First-principles data

Within RPBE, Pt at the Σ5 (310)[001] symmetric tilt grain boundary in fcc Rh (one solute atom per 0.91 nm²) (remark: only its sign in r2SCAN was checked against measurements) is found to have a Δ(2γ_int) per solute atom in the Rice-Wang model, solute at its most stable site on either fracture surface (negative = embrittling) of -0.21 eV. Within HSE06 ΔSCF on r2SCAN+rVV10 geometries, a surface O atom (bonded to Ge, and to Ga of the adsorbate; level with the adsorbate-free surface's top heavy atom) beside the adsorbed product of the step O-H* + GaMe3 → O-GaMe2* + CH4 on Ge(100)-(2×1), with one OH and one H on each dimer, and every OH on the same side of the row (coverage 0.78 per nm²) (remark: its lab check passed, but had no case like this; the product may have lower forms) is found to have an EB(O 1s) (adsorbate-free surface E_vac = 0, calibrated to one experimental line) of 534.19 eV. Within optB88-vdW on rev-vdW-DF2 geometries, an ordered monolayer of the thiol C11H22S (R-SH → RS* + H*, R = undec-10-enyl, H* on a surface anion) on bare AlN(10-10) (3.24 molecules per nm², 1 per cell) (remark: not checked against measurements) is found to have a SAM formation energy per molecule vs the unfunctionalized surface and gas-phase precursor (negative if exothermic) of -4.20 eV. Within HSE06 hybrid DFT, vanadium (V, which isn't a vacancy) on Si's site next to interstitial C in 4H-SiC [P63mc] (4H polytype, charge +1, spin 1, on the quasi-cubic site of Si, about C3v symmetry, nucleus: Si with 4 C at 1.85 to 1.96 Å and 1 V at 2.58 Å, 2.58 Å from the atom with the most spin, mean of 3 alike) (remark: the ground state is unsure; the isotropic part lacks core polarization) is found to have a ²⁹Si Fermi contact term of -10.2 MHz and an anisotropic part b of the silicon-29 hyperfine interaction (where A∥ = a + 2b) of -1.52 MHz. Within rev-vdW-DF2, the reaction IrF6* → IrF5* + F* on Si-terminated IrSi(011) (axes b < a < c) precovered with 3.8 N(CH3)2 per nm² (A = 1.57 nm²) (remark: the layer rearranges into a higher form than its reference, and a lower one may exist) is found to have a r(Ir···F) of the scissile bond in the transition structure of 2.59 Å, an imaginary frequency of the transition state (magnitude, rigid slab) of 81 cm^-1, a q_ads(TS), net Bader charge of -2.29 e and a zero-point energy contribution to the forward activation barrier of 0.00 eV. The point defect Fe_Ga in zinc blende gallium(III) arsenide [F-43m] (most favourable atomic arrangement for each defect charge) was studied in HSE06 hybrid DFT, where its diagonal component of the isotropic elastic dipole tensor, P11 = P22 = P33 (charge state 0, positive for lattice expansion) equals -0.1 eV. gaseous VH(vinyl)3⁻ (triplet, rearranged, anion of: hydridotrivinylvanadium) was studied in ωB97X-D3(BJ), where its q_Hirshfeld(V) equals 0.27 e and its Hirshfeld Nα − Nβ for the V atom equals 1.87. Within HSE06 hybrid DFT, the point defect W_Hf in polar orthorhombic hafnia [Pca2_1] (spin magnetic moments of 2 and 3 μB in charge states 0 and -1, respectively) (remark: such barriers missed their lab check, and real ones can be far lower) is found to have a classical barrier to electron trapping by the defect in charge state 0, from configuration-coordinate curves of 0.00 eV, an electron capture barrier from Marcus theory (initial charge state 0) of 0.00 eV and a Marcus-theory energy barrier to hole capture, initial charge -1 of 2.14 eV.